Calculated properties

Task: estimate the ωB97M-V/SMD//B3LYP-D4 with 12 explicit outer waters result for aqueous [Hf(C9H6NO)(OH)5]²⁻ (pentagonal bipyramidal, singlet, ligand bound by 1 phenolic O and 1 ring N; ligand, in any protonation state: 8-hydroxyquinolinate).
Answer: total intrinsic atomic orbital charge on the outer waters -0.88 e

Q: What does ωB97M-V/SMD//B3LYP-D4 with 12 explicit outer waters give for the aqueous species Ce(C₇H₃NO₄)(H₂O)₆⁺ (capped square antiprismatic, doublet, ligand bound by 2 carboxyl O and 1 ring N; ligand, in any protonation state: dipicolinate)?
A: The total intrinsic atomic orbital charge on the outer waters is 0.16 e.

Q: What does ωB97M-V/SMD//B3LYP-D4 with 12 explicit outer waters give for [CrO₂(C₄H₅O₆)(OH)](aq) (tetrahedral, singlet, ligand bound by 1 alcohol O, protonated at alcohol O and carboxyl O ×2; ligand, in any protonation state: L-tartrate)?
A: The total intrinsic atomic orbital charge on the outer waters is 0.32 e.

Task: estimate the ωB97M-V/SMD//B3LYP-D4 with 12 explicit outer waters result for the aqueous [Sb(H₂PO₄)(OH)₅]⁻ ion (octahedral, singlet, ligand bound by 1 phosphoryl O, protonated at phosphoryl O ×2; ligand, in any protonation state: phosphate).
Answer: total intrinsic atomic orbital charge on the outer waters -0.19 e

Task: estimate the ωB97M-V/SMD//B3LYP-D4 with 12 explicit outer waters result for [Sn(NH₂OH)(H₂O)₄]²⁺ in aqueous solution (roughly square pyramidal, singlet, ligand bound by 1 O on N, protonated at amine N; ligand, in any protonation state: hydroxylamine).
Answer: total intrinsic atomic orbital charge on the outer waters 0.47 e

Q: What does ωB97M-V/SMD//B3LYP-D4 with 12 explicit outer waters give for aqueous [Al(C2H4NO2)(H2O)4]²⁺ (octahedral, singlet, ligand bound by 1 amine N and 1 carboxyl O; ligand, in any protonation state: glycinate)?
A: The total intrinsic atomic orbital charge on the outer waters is 0.62 e.

Task: estimate the ωB97M-V/SMD//B3LYP-D4 with 12 explicit outer waters result for aqueous [CrBr(H2O)5]²⁺ (octahedral, quartet).
Answer: total intrinsic atomic orbital charge on the outer waters 0.81 e

Task: estimate the ωB97M-V/SMD//B3LYP-D4 with 12 explicit outer waters result for [WF₂(OH)₂(H₂O)₂](aq) (six-coordinate octahedral, total spin 1).
Answer: total intrinsic atomic orbital charge on the outer waters 0.14 e

Task: estimate the ωB97M-V/SMD//B3LYP-D4 with 12 explicit outer waters result for [Co(C₅H₇O₂)₂(H₂O)₂](aq) (octahedral, quartet, ligand bound by 4 carbonyl O; ligand, in any protonation state: acetylacetonate).
Answer: total intrinsic atomic orbital charge on the outer waters -0.12 e

Q: What does ωB97M-V/SMD//B3LYP-D4 with 12 explicit outer waters give for aqueous [Cr(C2H3N3)2(H2O)4]³⁺ (octahedral, quartet, ligand bound by 2 ring N, protonated at ring N ×2; ligand, in any protonation state: 1,2,4-triazole)?
A: The total intrinsic atomic orbital charge on the outer waters is 0.75 e.

Q: What does ωB97M-V/SMD//B3LYP-D4 with 12 explicit outer waters give for the aqueous [Pb(C₄H₃O₆)(H₂O)₂]⁻ ion (square pyramidal, singlet, ligand bound by 1 alcohol O, 1 alcohol OH and 1 carboxyl O, protonated at coordinated alcohol O; ligand, in any protonation state: L-tartrate)?
A: The total intrinsic atomic orbital charge on the outer waters is -0.40 e.

Task: estimate the ωB97M-V/SMD//B3LYP-D4 with 12 explicit outer waters result for [Hf(C₆H₄NO₂)(OH)(H₂O)₅]²⁺ in aqueous solution (dodecahedral, singlet, ligand bound by 1 carboxyl O and 1 ring N; ligand, in any protonation state: picolinate).
Answer: total intrinsic atomic orbital charge on the outer waters 0.58 e

Task: estimate the ωB97M-V/SMD//B3LYP-D4 with 12 explicit outer waters result for the aqueous species Co(CH₂N₅)(CH₃N₅)(OH)(H₂O)₃⁺ (octahedral, singlet, ligand bound by 2 ring N, protonated at ring N; ligand, in any protonation state: 5-aminotetrazolate).
Answer: total intrinsic atomic orbital charge on the outer waters 0.21 e